First-principles data

crystal; symmetry; system; theory; (+/−) defect level above the top of the valence band [eV]; (+/−) defect level below the bottom of the conduction band [eV]
thallium bismuth sulfide; R-3m; substitutional Sn impurity at the Bi site (SnBi); DD-RSH-CAM; 0.52; 0.16